Calculated properties

When Cu4AlInS6 (Cm) (-1% uniaxial strain along [001]) is calculated with CHGNet 0.3.0 (machine-learned potential), the atomic volume is 19.3 Å³ per atom. We ran vdW-DF on Mo4Ti3 (I4/mmm) and found that its density of states N(E) averaged over approximately E_F ± 0.2 eV is 1.079 states/eV per atom. We ran MACE-MPA-0 (machine-learned potential) on OsV10 (C2/m) and found that its lowest zone-center optical phonon frequency (negative if imaginary) is 142.7 cm⁻¹. When KPZn (P-6m2) (keeping the RbZnP lattice) is calculated with PBEsol, the calculated lowest direct bandgap is 0.588 eV. We ran HSEsol+SOC on CTa2Zn (R-3m) and found that its atomic volume is 14.0 Å³ per atom. When SeSnTe2Zn2 (P3m1) is calculated with PBEsol, the E_form is -0.28 eV atom⁻¹. When Al3FeGa3Hg2 (P-62m) is calculated with r2SCAN, the density of states N(E) averaged over approximately E_F ± 0.2 eV is 0.503 states/eV per atom, the spin polarisation near the Fermi level is -36.89 % and the largest atomic spin magnetic moment is 1.596 μ_B. We ran Tersoff (force field) on CSi5 (C222) (+1.5% (010) biaxial strain) and found that its strain energy E_s is 4.574 meV per atom and its half-trace of the in-plane stress tensor (compression negative) is 3.022 GPa. We ran PET-MAD-S 1.6 (machine-learned potential) on ordered ZnS0.25Se0.75 (Pm) and found that its total-energy difference E − E(ordered Pmn21) is 2.960 meV per atom. When ordered SnPbSe0.5Te1.5 (Cmmm) is calculated with PET-OMAD-S (machine-learned potential), the Hill shear modulus is 20.57 GPa, the E_VRH is 52.58 GPa, the Poisson's ratio (Voigt–Reuss–Hill average) is 0.278, the isotropic aggregate V_P is 3.002 km/s, the polycrystalline transverse sound velocity is 1.664 km/s and the Debye temperature Θ_D from the average sound velocity is 175.5 K. When Ba3Lu2O6 (I4/mmm) is calculated with PBEsol, the calculated band gap is 2.41 eV. We ran SevenNet-0 (machine-learned potential) on Li3OPSe3 (Cm) (remark: without LO-TO splitting) and found that its highest optical phonon frequency at Γ is 805 cm⁻¹. We ran PBEsol on W2GaC (R-3m) and found that its E_form is 0.10 eV atom⁻¹. When AgPt3Rh4 (P2/m) is calculated with PBEsol, the average distance from the Rh site to its 12 nearest neighbors is 2.718 angstrom. When CoHf4Ru3 (Pmmm) is calculated with PBEsol, the net magnetic moment μ is 0.08 μB/atom. When PtRhTa2 (Cmmm) is calculated with RPA@r²SCAN, the E_form is -0.59 eV atom⁻¹. We ran optPBE-vdW on Y6IrO12 (R-3) (+3% uniaxial strain along [0001]) and found that its largest atomic spin magnetic moment is 1.569 μ_B. We ran r2SCAN on C2Hf2TiW3 (P3m1) (+0.75% (0001) biaxial strain) and found that its out-of-plane strain ε_⊥ for the (0001) orientation is -0.509 %. We ran PBEsol on Cd2PbSe4Sn (Pmmm) and found that its calculated band gap is 0.00 eV. When CrIr6Ta (P4/mmm) is calculated with SevenNet-l3i5 (machine-learned potential), the atomic volume is 14.5 Å³ per atom. When Nb10Pb7 (P-31m) is calculated with r2SCAN, the C33 is 134.4 GPa, the C44 is 50.15 GPa, the Poisson's ratio (Voigt–Reuss–Hill average) is 0.329, the isotropic aggregate V_P is 3.920 km/s, the polycrystalline transverse sound velocity is 1.981 km/s and the Debye temperature Θ_D from the average sound velocity is 238.9 K. When Sc2AuAg (Pmma) is calculated with PET-OMAD-S (machine-learned potential), the Hill shear modulus is 36.54 GPa, the E_VRH is 95.98 GPa, the Poisson's ratio (Voigt–Reuss–Hill average) is 0.313, the isotropic aggregate V_P is 3.999 km/s, the polycrystalline transverse sound velocity is 2.085 km/s and the Debye temperature Θ_D from the average sound velocity is 258.1 K. We ran HSEsol on C12H8N2O4 (P-1) (external pressure of 2 GPa) and found that its calculated band gap is 3.32 eV. When C6H6IN (P2_1/m) is calculated with HSE06+D3(BJ) (remark: doubtful: it includes the strain energy of another functional's geometry), the E_form is -0.04 eV atom⁻¹.